First-principles data

crystal	case	theory	remark	result
InGaZnO4 in the amorphous phase	O atom (neighbours Ga at 1.93 Å (which has 4 O), Zn at 2.04 Å (4 O), In at 2.07 Å (5 O), In at 2.45 Å (3 O); 3.47 Å from the defect) at an O vacancy holding one H (charge -1; as H on metal; the missing O was bonded to 1 Ga and 2 Zn; nearest metals Ga at 1.8 Å, Zn at 2.1 Å, In at 2.5 Å, Zn at 3.0 Å and Zn at 3.4 Å)	r²SCAN	not checked against measurements; a learned potential made the glass; metals trap two of the electrons, and in HSE06 such forms are almost never as stable as charge +1; includes a lasting rearrangement of the glass; without the cell's charged background, about 0.2 eV higher per unit of positive charge; with the core hole its sign may differ	initial-state O 1s binding-energy shift (relative to its element's mean in the defect-free film) 1.02 eV; initial-state O 1s binding-energy shift (relative to the same atom without the defect) 1.00 eV
isolated neutral S–Zr atom pair	lowest-energy state found, with respect to the isolated atoms	scalar-relativistic r2SCAN	not checked against measurements; r2SCAN's free Zr atom has a configuration that isn't the lowest in CCSD(T)	interaction energy (1.5 Å apart) 9.696 eV; interaction energy (1.6 Å apart) 3.875 eV; interaction energy (1.8 Å apart) -2.682 eV; interaction energy (2 Å apart) -5.283 eV
Ru at the Σ3 (111)[1-10] symmetric tilt grain boundary in bcc Mo	on Mo sites, solute coverage 5.82 atoms/nm²	LAK + Landauer transport	the same calculation in r2SCAN missed its lab check on pure metals' clean boundaries; may not be converged	specific resistance added to the clean boundary's 0.553 fΩ m²; specific resistance 1.36 fΩ m²; mean electron reflection probability 61.3 %; Landauer conductance per area 0.4505 ×10¹⁵ S/m²
amorphous In-Zn oxide (In:Zn = 5:1)	In atom (with a share of the trapped electrons; neighbours O at 2.16, 2.18, 2.26, 2.33 and 2.62 Å; nearest metal In at 2.76 Å; 2.53 Å from the defect) at interstitial H (charge -1; as a hydroxyl; nearest metals In at 2.5 Å, In at 2.6 Å, In at 2.6 Å, In at 2.7 Å and In at 3.0 Å)	r²SCAN	such values missed their lab check, which had only other elements; a learned potential made the glass; it may ionize in a larger cell; metals trap two of the electrons, and in HSE06 such forms are almost never as stable as charge +1; includes a lasting rearrangement of the glass	quadrupole coupling C_Q of ¹¹⁵In -307 MHz; field-gradient asymmetry η 0.38